{"compound": "rhombohedral TiSi₄C₅", "space_group": "R3m", "method": "SevenNet-l3i5+D3(BJ) (machine-learned potential)", "E_f [eV per atom]": -0.23}
{"compound": "hexagonal Dy₂V₁₂AlSn₁₁", "space_group": "P-6m2", "method": "DFT-PBE", "E_f [eV per atom]": -0.22}
{"compound": "monoclinic Ti₄Pt₃NiSi₈", "space_group": "Pm", "method": "DFT-r2SCAN", "remark": "doubtful: it includes the strain energy of another functional's geometry", "E_f [eV per atom]": -0.49}
{"compound": "orthorhombic BiSc₂N₃", "space_group": "Immm", "method": "DFT-PBE", "E_f [eV per atom]": -0.88}
{"compound": "monoclinic LuYTa₂O₈", "space_group": "C2", "method": "MACE-MPA-0 (machine-learned potential)", "E_f [eV per atom]": -3.44}
{"compound": "orthorhombic Ga₄AlAs₅", "space_group": "Imm2", "method": "SevenNet-0 (machine-learned potential)", "E_f [eV per atom]": -0.38}
{"compound": "monoclinic SnPbSeTe", "space_group": "Pm", "method": "rVV10", "E_f [eV per atom]": -0.42}
{"compound": "cubic NbMo", "space_group": "Pm-3m", "method": "DFT-PBEsol", "E_f [eV per atom]": -0.13}
{"compound": "orthorhombic HfZr₃O₈", "space_group": "Pmm2", "method": "DFT-PBE", "remark": "doubtful: it includes the strain energy of another functional's geometry", "E_f [eV per atom]": -3.41}
{"compound": "V6FeNi", "space_group": "Pm-3", "method": "MACE-MPA-0 (machine-learned potential)", "E_f [eV per atom]": -0.17}
{"compound": "rhombohedral RuCo", "space_group": "R-3m", "method": "DFT-PBEsol", "remark": "not the ground state", "E_f [eV per atom]": 0.20}
{"compound": "orthorhombic In₂SnO₅", "space_group": "Pnma", "method": "DFT-PBE", "remark": "doubtful: it includes the strain energy of another functional's geometry", "E_f [eV per atom]": -1.44}